First-principles data

r²SCAN + spin-orbit coupling gives In3Pd2 (No. 164) (r2SCAN-relaxed structure) a ballistic conductance per unit area across the (0001) plane of 0.416 ×10¹⁵ S/m², a ballistic conductance per unit area across the (10-10) plane of 0.536 ×10¹⁵ S/m², a ballistic conductance per unit area across the (11-20) plane of 0.522 ×10¹⁵ S/m² and a ballistic conductance per unit area across the (10-11) plane of 0.513 ×10¹⁵ S/m².
ωB97M-V//r²SCAN+rVV10 gives the reaction O-H* + HfCl4 → O-HfCl3* + HCl at a full inhibitor layer of (dimethylamino)trimethylsilane (bound by SiMe3(NMe2) + H* → SiC3H9* + C2H7N; 2.5 per nm²), less one molecule per cell, on a-HfO2 (6.7 OH/nm²) (1.19 nm² surface unit cell) (remark: not checked against measurements; from a constrained structure, not a true saddle; one patch of a glass that a learned potential made; the products lie above the transition state) an ETS − E(separated reactants) of -0.92 eV and an ETS(inhibited) − ETS(uninhibited), each at its best site of 0.68 eV.
DD-r²SCAN gives the (V_N–O_N) defect complex in beta-Si3N4 (global-minimum configuration found for each charge state) (remark: the pair may not be bound; its two charges lie on unlike sites or axes; not checked against measurements) a (2+/0) transition level above the valence band of 2.59 eV, a d(ET − EV)/dp, +2/0 level of 5 meV/GPa and a pressure coefficient of EC − ε(+2/0) of 9 meV/GPa.
r²SCAN+rVV10//rev-vdW-DF2 gives the reaction MoO2Cl2* + Si* → MoO2Cl* + SiCl* on Mo(110) (remark: the same calculation in rev-vdW-DF2 missed its lab check; only an estimate, as no saddle converged) a ΔE‡ from the separately adsorbed reactants of 1.58 eV.
r2SCAN meta-GGA gives polar orthorhombic (Pca21) Hf0.5Zr0.5O2 with Sc on 6.25% of the cation sites and Ta on 6.25% of the cation sites (stress-free, one quasi-random Hf14Zr14Sc2Ta2O64 cell) (remark: not checked against measurements) a ⟨ε∞⟩ of 4.92.
binary-encounter-Bethe (BEB) theory on Hartree-Fock orbitals with an ωB97M-V threshold gives gaseous Sb(OEt)2 (name: diethoxoantimony) (remark: not checked against measurements) a total EI cross section (8 eV) of 0.104 Å², a total EI cross section (10 eV) of 0.471 Å², a total EI cross section (12 eV) of 0.887 Å², a total EI cross section (15 eV) of 2.33 Å², a total EI cross section (20 eV) of 5.90 Å² and a total EI cross section (30 eV) of 11.5 Å².
LAK on r²SCAN+rVV10 geometries gives substitutionally doped 2H-WS2 (P63/mmc, P on S, site fraction 6.25%, N_P = 2.3×10²¹ cm⁻³) (bulk layered compound, periodic impurities in the neutral charge state, lattice vectors from r2SCAN+rVV10 before doping, SOC off) (remark: the same calculation in HSE06 missed its lab check) a hole optical mass from rigid-band filling of the pure host to the same carrier concentration of 0.848 m_0 and an unscreened plasma frequency ħω_p (rigid-band model of the undoped host, same hole density) of 1.93 eV.
PBEsol ΔSCF on r²SCAN+rVV10 geometries predicts that a surface Ru atom (bonded to H and 9 Ru, and to N and Si of the adsorbate; 1.1 Å below the adsorbate-free surface's top heavy atom; one of 2 alike) beside reacted trisilylamine (split into H4NSi3 (on O and Ru) and 5 × H (on Ru)) on 0.25 ML O(hcp)/Ru(0001)-(2×2) (coverage 0.99 × 10¹⁴ cm⁻²) (remark: its lab check passed, but had no case like this; other products may be lower) has a Ru 3d5/2 binding energy (referenced to the Fermi level, calibrated to one measured line) of 279.90 eV and a Ru 3d5/2 CLS relative to the substrate component of -0.09 eV.